formula; symmetry; system; functional; remark; result
Y₄Rh₂Co₂BC; I4/mmm, No. 139; -1.5% uniaxial strain along [001], other dimensions held; hybrid DFT (HSE06); -; calculated electronic band gap 0.00 eV
coesite (SiO2); C2/c; -1% biaxial strain in the (100) plane; mBJ; -; hole effective mass mh* harmonically averaged over directions 3.735 m0
ScAs; P63/mmc; on the lattice of ScSb; DFT (r2SCAN); -; "average DOS within approximately ±0.2 eV of the Fermi level 0.128 states/eV per atom; Voigt–Reuss–Hill shear modulus 35.28 GPa; modulus of elasticity (Hill average) 78.90 GPa; c11 80.08 GPa; c12 14.21 GPa; c13 0.62 GPa"
Pt2PdTeSe5; Cm; -; WC; -; E_f -0.38 eV/atom
Ba₅BiPO₂; Cm, No. 8; -; hybrid DFT (HSE06); -; "crystal density 5.438 g cm⁻³; mean nearest-neighbor separation 2.707 Å; lattice parameter along the a axis 14.34 Å; unit-cell parameter b 5.486 Å; length of lattice vector c 7.845 Å; conventional unit-cell parameter β 108.4 deg"
TiAgSi2; P4/nmm; -; LAK; -; average DOS within approximately ±0.2 eV of the Fermi level 0.431 states/eV per atom
Ba₃MgTa₂S₉; P3̄m1, No. 164; -; hybrid DFT (HSE06); -; cell volume per atom 23.6 Å^3/atom
Co2SbPO6; Cmcm; -; PET-OMat-S (machine-learned potential); not the ground state; "Voigt–Reuss–Hill shear modulus 36.86 GPa; modulus of elasticity (Hill average) 97.17 GPa; Poisson's ratio (Voigt–Reuss–Hill average) 0.318; longitudinal acoustic velocity (polycrystalline average) 5.367 km/s; polycrystalline transverse sound velocity 2.772 km/s; Debye temperature from elastic wave velocities 396.1 K"